Simulation summary

Compound & Symmetry & System & Functional & Remark & Result \\
\hline
CaMgHfZrN4 & P2/m & - & TPSS & - & theoretical band-gap energy 0.8 eV \\
NaYSSe & R3m & - & PBEsol & - & static dielectric constant 14 \\
Mg2HgZn2Te5 & R3m & +4.5% shear strain between [0001] and [11-20] & r2SCAN+D4 & - & ΔE vs. the undeformed cell 2.706 meV atom⁻¹; shearing stress 0.610 GPa \\
MgHf$_{2}$C & P6$_{3}$/mmc & - & r2SCAN & - & resistivity ρ at 300 K 20 μΩ-cm \\
MgIrZn & Imma & - & HSE06 & doubtful: it includes the strain energy of another functional's geometry & formation enthalpy -0.4 eV per atom \\
LaHgHfAs$_{3}$ & P2$_{1}$/m & - & PET-OMat-S (machine-learned potential) & - & Debye temperature from elastic constants 214.9 K \\
Hf$_{2}$IrSi$_{2}$ & Immm & - & PBEsol & - & K$_{0}$ 197 GPa \\
ZrVNb$_{2}$N$_{4}$ & Pmm2 & using the ZrTaNb$_{2}$N$_{4}$ cell parameters & LAK & - & density of states N(E) averaged over approximately E$_{F}$ ± 0.2 eV 0.465 states/eV per atom \\
ZnNiH$_{3}$ & Pm$\bar{3}$m & - & LDA & - & V/N 7 A^3/atom \\
TaMoRhPt & Pmmm & - & rev-vdW-DF2 & - & density of states N(E) averaged over approximately E$_{F}$ ± 0.2 eV 0.533 states/eV per atom; average band velocity magnitude at E$_{F}$ 5.894 10⁵ m/s \\
HgZn$_{2}$SeTe$_{2}$ & Imm2 & - & Stillinger-Weber (force field) & - & V/N 28 A^3/atom \\
AcGaF$_{6}$ & R$\bar{3}$m & - & r2SCAN+SOC & - & conduction-band effective mass 0.48 m_e \\
Cs$_{2}$Cu$_{2}$Cl$_{2}$IBr & Amm2 & uniaxial strain ε = +3% along [001] & r2SCAN & without LO-TO splitting & top zone-centre optical mode 241 cm-1 \\
Y3InS6 & R3 & - & r2SCAN+rVV10+SOC & - & V/N 24 A^3/atom \\
Ga2Sb2S3Te3 & R-3m & - & rVV10 & - & density of states N(E) averaged over approximately E$_{F}$ ± 0.2 eV 0.293 states/eV per atom \\
ScIr$_{2}$In & Fm$\bar{3}$m & - & PBEsol & - & EPC constant λ 0.052; electron mean free path at 300 K 63.77 nm \\